Simulation summary

[r²SCAN] InGaZnO4 in the amorphous phase, O atom (bonded to 1 In, 1 Ga and 2 Zn; 2.74 Å from the defect) at an O vacancy (charge +2; the missing O was bonded to 1 In and 3 Zn; nearest metals Zn at 2.0 Å, Zn at 2.1 Å, In at 2.3 Å, Zn at 2.6 Å and In at 3.2 Å) (remark: such values missed their lab check; a learned potential made the glass): ¹⁷O quadrupole coupling constant (C_Q) = -1.85 MHz, quadrupolar asymmetry parameter η_Q = 0.79